Formula & Space group & Case & Method & Result & measured \\
\hline
ScZrN$_{2}$ & #123 & (001)-oriented surface & r²SCAN & surface energy σ 1.50 J/m2 & - \\
alpha-Ta & - & - & r²SCAN & magnetic moment 0.00 μB/atom & - \\
Li2CdCl4 & P4122 & temperature: 600, bands: hse06, carriers: electrons, doping: 19 & strained cells' levels (r2SCAN, without spin-orbit coupling) & conduction-band deformation potential 1.7 eV & - \\
beta-GaS & - & - & HSE06+D3 & formation energy from the elements -0.77 eV atom⁻¹ & formation enthalpy = -209.2 kJ/mol, or -1.0841 eV/atom (298 K) \\